DFT results

Q: What does DD-RSH-CAM give for tetragonal Ca2HfO6Ti (I4/m)?
A: The calculated band gap is 5.71 eV.

Task: estimate the HSE06 result for trigonal MnO6RaTe (P312) (at 6 GPa).
Answer: magnetization M 0.33 μB/atom

Q: What does AK13 give for tetragonal AuCsSe2 (P4/mbm) (remark: doubtful)?
A: The harmonic mean of the directional hole effective masses is 1.682 m0.

Q: What does HSE06 give for Fe2Si (P-3m1) (+0.5% biaxial strain in the (0001) plane)?
A: The magnetization M is 1.47 μB/atom.

Task: estimate the HSE06+D3(BJ) result for monoclinic C3H6O (P21/c).
Answer: calculated minimum direct band gap 5.316 eV and harmonic mean of the directional hole effective masses 6.038 m0

Q: What does rVV10 give for monoclinic C2H9N4Se4P (Cc) (remark: doubtful)?
A: The harmonic mean of the directional hole effective masses is 2.606 m0.

Q: What does MN12-SX give for cubic Co2MgTa (Fm-3m)?
A: The calculated band gap is 0.00 eV.

Q: What does HSE06+D3 give for triclinic C8H6N2O2S4 (P-1) (at 1.5 GPa)?
A: The calculated minimum direct band gap is 1.825 eV and the harmonic mean of the directional hole effective masses is 0.668 m0.

When Cr2CuS4 (Fd-3m) is measured, the saturation moment per atom is 0.654 μB (spinel, 4 K).
Q: What does LDA give for cubic Cr2CuS4 (Fd-3m) (started as I41/amd)?
A: The magnetization M is 0.71 μB/atom.

Task: estimate the SCC-DFTB+LJ (tight binding) result for triclinic C9H5N (P-1) (at 2 GPa).
Answer: calculated band gap 3.59 eV

Q: What does HSE06 give for monoclinic Mg2PbSe4Sn (P2/m)?
A: The calculated band gap is 0.95 eV.

Q: What does GW (G0W0@PBE) give for monoclinic AgAuCl4 (C2/m) (+3% uniaxial strain along [001])?
A: The calculated band gap is 2.58 eV.

Q: What does r²SCAN give for MgVO3 (Cmcm)?
A: The enthalpy of formation is -2.85 eV/atom.

Task: estimate the r²SCAN result for tetragonal GaRh6Zr (P4/mmm).
Answer: enthalpy of formation -0.53 eV/atom

Task: estimate the GGA-PBEsol result for La2NiCdO6 (R3) (R3 order with 43% unlike pairs).
Answer: enthalpy of formation -2.13 eV/atom

Task: estimate the vdW-DF3-opt1 result for EuGe2-type BaSi2 (+1.6% uniaxial strain along [11-20]).
Answer: average DOS within approximately ±0.2 eV of the Fermi level 0.330 states/eV per atom and average band velocity magnitude at EF 5.600 10⁵ m/s

Task: estimate the AM05 result for tetragonal MoO5Ta (P4/nmm).
Answer: enthalpy of formation -2.41 eV/atom

Q: What does evGW0@r2SCAN give for Ba3P2O2Se6 (P-3m1) (on the lattice of Ba3P2O2S6)?
A: The calculated minimum direct band gap is 2.274 eV.

Task: estimate the HSE12+SOC result for hexagonal BaPb2Rh3 (P6/mmm) (on the lattice of BaRh3Sn2).
Answer: calculated band gap 0.00 eV

Task: estimate the MS2 result for tetragonal PPt5Ti (P4/mmm) (+2% biaxial strain in the (001) plane).
Answer: average DOS within approximately ±0.2 eV of the Fermi level 0.624 states/eV per atom

Q: What does r²SCAN give for 2H-LiTaS2 (P63/mmc) (-1.5% uniaxial strain along [1-100], other dimensions held)?
A: The harmonic mean of the directional hole effective masses is 0.569 m0, the energy relative to the unstrained structure is 2.595 meV/atom and the uniaxial stress (tension positive) is -3.510 GPa.

Q: What does r²SCAN give for Co5Al3 (Cmmm)?
A: The calculated band gap is 0.00 eV.

Q: What does WC give for GeCN2 (P63/mmc)?
A: The average volume per atom is 13.4 Å3/atom.

Q: What does GGA-PBEsol give for trigonal Ba2PbTe3 (P-3m1)?
A: The lowest q = 0 optical phonon frequency ν_opt (minus sign if imaginary) is 38.65 cm^-1.